Calculated properties

GGA-PBE gives HfReOs (space group Cmcm) a mass per unit volume of 18.00 g/cm³, an energy relative to competing phases of 64 meV/atom, a cohesive energy per atom of 7.94 eV atom⁻¹ and an electronic DOS g(EF) of 1.00 per eV per atom.
GGA-PBE gives MnNb2O6 (space group R3) a largest site-resolved magnetic moment of 3.96 μB, a saturation magnetic polarisation Js of 0.00 T and an energetic preference for ferromagnetism over the lowest-lying alternative ordering of -20 meV per magnetic atom.